Computed values

AlF₃ (aluminium fluoride), recoiling F atom, α-AlF3 structure, bonded to 2 Al, 176-atom cell at 0 K, kicked about 3° off the line of one of its bonds, towards that neighbour, 3° from pointing at a bonded neighbour, 124° from the c axis, on a line that passes 0.1 Å from the Al atom 1.8 Å ahead; r2SCAN molecular dynamics; maximum excursion d_max of the primary knock-on atom (PKA) following a recoil of 61.6 eV: 1.01 Å
cubic AlAs (aluminum arsenide) (No. 216), recoiling Al atom, bonded to 4 As, 144-atom cell at 0 K, kicked about 3° off [111], 3° from pointing at a bonded neighbour, on a line that passes 0.1 Å from the As atom 2.5 Å ahead; r2SCAN molecular dynamics; maximum excursion d_max of the primary knock-on atom (PKA) following a recoil of 20.6 eV: 3.31 Å; maximum excursion d_max of the primary knock-on atom (PKA) following a recoil of 22.6 eV: 3.72 Å; maximum excursion d_max of the primary knock-on atom (PKA) following a recoil of 24.8 eV: 5.28 Å
WSe₂ (tungsten diselenide), recoiling Se atom, 2H polytype, bonded to 3 W, 150-atom cell at 0 K, at r2SCAN+rVV10's lattice, kicked about 3° off [10-10], 65° from pointing at a bonded neighbour, on a line that passes 1.5 Å from the W atom 3.9 Å ahead; r2SCAN molecular dynamics; maximum excursion d_max of the primary knock-on atom (PKA) following a recoil of 24.8 eV: 3.90 Å; maximum excursion d_max of the primary knock-on atom (PKA) following a recoil of 29.7 eV: 4.78 Å; maximum excursion d_max of the primary knock-on atom (PKA) following a recoil of 35.7 eV: 5.33 Å; maximum excursion d_max of the primary knock-on atom (PKA) following a recoil of 42.8 eV: 5.86 Å; maximum excursion d_max of the primary knock-on atom (PKA) following a recoil of 46.9 eV: 7.03 Å; maximum excursion d_max of the primary knock-on atom (PKA) following a recoil of 51.4 eV: 7.00 Å
cubic SiC (silicon carbide) (No. 216), recoiling C atom, bonded to 4 Si, 184-atom cell at 0 K, kicked along [-0.2 -1 -0.57], 29° from pointing at a bonded neighbour, on a line that passes 0.9 Å from the Si atom 1.6 Å ahead; r2SCAN molecular dynamics; maximum excursion d_max of the primary knock-on atom (PKA) following a recoil of 88.7 eV: 7.58 Å